DFT (r2SCAN) gives Pt4GeSi3 (Pm) a plasma frequency of 4.56 eV, a rms Fermi velocity of 7.36 ×10⁵ m/s, a resistivity times mean free path of 18.3 ×10⁻¹⁶ Ω m², a lowest plasma frequency of 4.15 eV, a highest plasma frequency of 4.79 eV and a resistivity times mean free path along best axis of 16.3 ×10⁻¹⁶ Ω m².
DFT (r2SCAN) predicts that K3ScNp2O9 (potassium scandium neptunium oxide) (P-3m1) has a formation energy of -2.96 eV per atom.